Crystal & Space group & Case & Functional & Density of states within about 0.4 eV of the Fermi level [states/eV per atom] \\
\hline
cubic Al2 Mg1 & #227 & neutral vacant Mg site (Va(Mg)), 48 atoms per supercell & DFT (PBE) & 0.421 \\